Computed values

With r2SCAN, we obtain for a (010) film of NbW2Mo (about 9 Å thick (on the ordered crystal's own axes)) a D(E) averaged from about 0.2 eV below to about 0.2 eV above E_F of 0.653 states/eV per atom.